the reaction SiClF3* → SiF3* + Cl* on Ru/Si-terminated CsCl-type RuSi(110) / RPBE//rev-vdW-DF2 (remark: the reactant is unbound in this method, so this means little) / activation barrier from the adsorbed reactant: 1.01 eV
[MnCl(H2O)5]²⁺ + Cl⁻ = [MnCl2(H2O)4]⁺ + H2O in aqueous solution / r2SCAN-D4/SMD//B3LYP-D4 with 12 explicit outer waters (remark: the same calculation in ωB97M-V/SMD missed its lab check; the method's mean absolute error on like measurements is 1.9 log units) / log10 of the binding constant at 25 °C: -1.6
NbN (P-6m2), Cu migration by the interstitial mechanism / PBEsol on r2SCAN geometries (remark: not checked against measurements) / migration barrier (within the (001) plane): 4.01 eV / upper bound on the migration barrier (in all three dimensions): 4.49 eV / solution energy at the highest saddle (against bulk Cu): 10.92 eV
atomic Cl adsorbed on AlN(10-10), with one F on each top Al and one H on each top N, coverage 1.08 per nm² / r2SCAN+rVV10 / shortest hydrogen bond (N-H···Cl, from the surface's H to the acceptor): 2.59 Å